First-principles data

MnO (P63mc), on the lattice of CdO by PBEsol+DMFT → largest long-lived d-shell local moment in the paramagnetic state 4.885 μB, max. instantaneous d moment 4.897 μB
A15 V3Si (Pm-3n), +0.75% shear strain between [110] and [001] by PBEsol+DMFT → largest long-lived d-shell local moment in the paramagnetic state 0.296 μB, max. instantaneous d moment 1.874 μB, mass enhancement factor 1.300
CoAg$_{4}$Cu$_{3}$ (P3m1) by PBEsol+DMFT → largest long-lived d-shell local moment in the paramagnetic state 1.432 μB, max. instantaneous d moment 1.768 μB, mass enhancement factor 3.722
NbRu2Al (Fm-3m) by PBEsol+DMFT → largest long-lived d-shell local moment in the paramagnetic state 0.043 μB, max. instantaneous d moment 1.649 μB
Mn$_{6}$FeGaC$_{2}$ (Fm-3m) by PBEsol+DMFT → largest long-lived d-shell local moment in the paramagnetic state 2.170 μB, max. instantaneous d moment 2.622 μB, mass enhancement factor 3.373
Sr2Rh4NiP3 (P-4m2), +1% biaxial strain in the (100) plane by PBEsol+DMFT → largest long-lived d-shell local moment in the paramagnetic state 0.246 μB, max. instantaneous d moment 1.190 μB, mass enhancement factor 1.348
Fe$_{5}$Co$_{6}$In (Immm), +1.6% biaxial strain in (001), no Poisson relaxation by PBEsol+DMFT → largest long-lived d-shell local moment in the paramagnetic state 2.505 μB, max. instantaneous d moment 2.732 μB
CuAl2-type FeGe$_{2}$, uniaxially strained by +2% along [100] by PBEsol+DMFT → largest long-lived d-shell local moment in the paramagnetic state 0.984 μB, max. instantaneous d moment 1.925 μB, mass enhancement factor 2.734
Ni$_{10}$AlGaAs$_{2}$ (I4/mmm) by PBEsol+DMFT → largest long-lived d-shell local moment in the paramagnetic state 0.047 μB, max. instantaneous d moment 0.994 μB, mass enhancement factor 1.357
PdCoNi$_{4}$ (Pmmm) by PBEsol+DMFT → largest long-lived d-shell local moment in the paramagnetic state 1.351 μB, max. instantaneous d moment 1.792 μB, mass enhancement factor 2.739
Fe2CoMn3 (P2/m), at 8 GPa by PBEsol+DMFT → largest long-lived d-shell local moment in the paramagnetic state 0.746 μB, max. instantaneous d moment 2.147 μB, mass enhancement factor 1.753
AgMn2GaTe4 (I-42m) by PBEsol+DMFT (remark: not the ground state) → largest long-lived d-shell local moment in the paramagnetic state 4.267 μB, max. instantaneous d moment 4.323 μB
FeCo3Ge (Cmcm), at 4 GPa by PBEsol+DMFT → largest long-lived d-shell local moment in the paramagnetic state 2.491 μB, max. instantaneous d moment 2.711 μB
Ta2TiSiC4 (P3m1) by PBEsol+DMFT → largest long-lived d-shell local moment in the paramagnetic state 0.106 μB, max. instantaneous d moment 1.476 μB, mass enhancement factor 1.044
Y$_{2}$TiIrSi$_{2}$ (P-4m2), at the lattice parameters of Y$_{2}$TiCoSi$_{2}$ by PBEsol+DMFT → largest long-lived d-shell local moment in the paramagnetic state 0.172 μB, max. instantaneous d moment 1.588 μB, mass enhancement factor 1.046
NbWZr$_{2}$S$_{8}$ (P3m1), external pressure of 0.5 GPa by PBEsol+DMFT → largest long-lived d-shell local moment in the paramagnetic state 0.274 μB, max. instantaneous d moment 1.694 μB, mass enhancement factor 1.167